compound, space group, system, functional, E_surf [J/m²]
Na4TlI5, Immm, "(010)-oriented surface, slab thickness = 13.2 Å", DFT (PBEsol), 0.09